Calculated properties

Ga3P2As(110) (Cmc21, orthorhombic), 11.4 Å film; r2SCAN+D3(BJ) (remark: doubtful: it includes the strain energy of another functional's geometry); surface energy 0.91 J/m²
silver indium selenide(100) (P4/nmm, tetragonal), 5.9 Å film; PBEsol+D3(BJ) (remark: doubtful: it includes the strain energy of another functional's geometry); surface energy 0.96 J/m²